Calculated properties

When boron-doped wurtzite Ga<sub>0.75</sub>Sc<sub>0.25</sub>N (16.7% of cation sites) (single-domain, fully relaxed Ga<sub>28</sub>Sc<sub>12</sub>B<sub>8</sub>N<sub>48</sub> supercell, one special quasi-random structure) is calculated with DFT-PBEsol (remark: not checked against measurements), the e33 is 1.51 C m⁻², the e31 is -0.62 C m⁻², the e15 is -0.24 C m⁻² and the effective piezoelectric stress coefficient e<sub>31</sub>,f of a clamped film is -1.33 C m⁻².
When O-doped wurtzite Al<sub>0.75</sub>Sc<sub>0.25</sub>N with O on 12.5% of anion sites and charge-compensating vacancies on 4.17% of cation sites (single-domain, fully relaxed Al<sub>34</sub>Sc<sub>12</sub>N<sub>42</sub>O<sub>6</sub> supercell, one special quasi-random structure) is calculated with DFT-PBEsol (remark: not checked against measurements), the e33 is 2.11 C m⁻², the e31 is -0.61 C m⁻², the e15 is -0.25 C m⁻² and the effective piezoelectric stress coefficient e<sub>31</sub>,f of a clamped film is -1.75 C m⁻².
When polar orthorhombic (Pca21) Hf0.5Zr0.5O2 with Sc on 6.25% of the cation sites and F on 3.12% of the anion sites (stress-free, one quasi-random Hf15Zr15Sc2O62F2 cell, single domain, axis 1 the long one and 3 along the polarization as counted from fluorite) is calculated with DFT-HSE06 (remark: not checked against measurements), the e33 is -1.24 C m⁻², the e31 is -1.89 C m⁻², the e32 is -1.55 C m⁻², the e15 is -0.34 C m⁻² and the e24 is 0.52 C m⁻².
We ran DFT-r2SCAN on polar orthorhombic (Pca21) Hf<sub>0.5</sub>Zr<sub>0.5</sub>O<sub>2</sub> with Ga on 6.25% of the cation sites and compensating vacancies on 1.56% of the O sites ((111) film, +1% biaxial strain, Hf<sub>15</sub>Zr<sub>15</sub>Ga<sub>2</sub>O<sub>63</sub> SQS cell, single domain, axis 1 = long axis, axis 3 ∥ P (fluorite reference)) (remark: not checked against measurements) and found that its e33 is -1.18 C m⁻², its e31 is -2.34 C m⁻², its e32 is -1.67 C m⁻², its e15 is -0.40 C m⁻² and its e24 is 0.82 C m⁻².